First-principles data

monoclinic CsSm(CO3)2 (C2/c), Mg atom occupying a Sm lattice site by r2SCAN with HSE06 band edges (remark: further charges may be stable) -> number of unpaired electrons outside 4f shells in charge state 0 1, number of unpaired electrons outside 4f shells in charge state -1 0.00
CaCu2S2 (P-3m1), Tb on Ca's site by r2SCAN with HSE06 band edges (remark: further charges may be stable) -> number of unpaired electrons outside 4f shells in charge state +1 0.00, number of unpaired electrons outside 4f shells in charge state 0 1